DFT results

| Formula | System | Theory | Remark | Adsorption energy penalty vs. the clean surface (positive = weaker binding) [eV] |
|---|---|---|---|---|
| Ru(CO)₄ adsorbed on Ru(0001) already carrying 10.1 O adatoms per square nanometre | 1.59 nm² cell | optB88-vdW//rev-vdW-DF2 | the same calculation in rev-vdW-DF2 missed its lab check on clean surfaces; a ligand is bound by another atom than usual; an adsorbed state may be short-lived; it may split as it lands; the clean surface's cell may differ in width | 1.30 |